Mg8SeTe7 (Fmm2), -0.75% biaxial strain in the (100) plane by PET-OMat-S (machine-learned potential) → energy relative to the unstrained cell 0.657 meV/atom, mean in-plane stress, positive in tension -0.420 GPa
In3Ba2SrAsSb2 (Amm2), on the lattice of Na3Ba2SrAsSb2 by r²SCAN → density of states within about 0.2 eV of the Fermi level 0.398 states/eV per atom
Mg4Be3S6Se (R3m) by r²SCAN → mean electron mass 0.42 electron masses
AlB6N7 (R3) by PET-OMat-S (machine-learned potential) → elastic constant C44 17.46 GPa, Poisson's ratio (Hill average) 0.251
HfV2NiSi4 (Pm) by MACE-MPA-0 (machine-learned potential) → bulk modulus 156 GPa
HP1-silicon disulfide, under uniaxial strain of -3.6% in the [001] direction, other dimensions fixed by HSE06+D3 → calculated band gap 4.21 eV
TiMn2Fe5 (I4/mmm) by PBEsol (remark: doubtful: it relaxed to a cell whose proportions differ from the given one's by over 8%) → volume 10.9 Å³ per atom
Sr4BiBr5 (C2/m) by PET-MAD-S 1.6 (machine-learned potential) → lowest optical phonon at the zone centre (negative if imaginary) 30.72 cm⁻¹
GdAgOTe (P4/nmm) by r²SCAN → net moment 1.75 μB per atom
chromium gallium carbide MAX phase (P63/mmc), uniaxial [0001] strain of +1% by PBEsol+DMFT → largest lasting moment of a d shell in the paramagnet 0.373 μB, largest instantaneous moment of a d shell 1.960 μB, mass enhancement of the quasiparticles 1.368
C8H4N2 (P21/c) by HSE06+D3 → calculated band gap 4.35 eV
CaGaF5 (Immm) by HSE06+BSE → binding energy of the lowest direct exciton 1.987 eV, energy of the lowest bright exciton 6.687 eV, refractive index at 589 nm with excitons 1.428
Sr2MnReO6 (Fm-3m), at 4 GPa by r²SCAN (remark: doubtful) → volume 11.9 Å³ per atom
NbNi4 (R-3m) by PBEsol+DMFT → largest lasting moment of a d shell in the paramagnet 0.334 μB, largest instantaneous moment of a d shell 1.723 μB, mass enhancement of the quasiparticles 2.175
RbNiF6 (R-3m), in the RbPdF6 lattice by LDA → density of states within about 0.2 eV of the Fermi level 0.900 states/eV per atom, spin polarisation near the Fermi level -79.12 %, largest spin moment on one atom 0.385 μB
Co6CuAg (Pmm2), at 5 GPa by HSE06 → calculated band gap 0.00 eV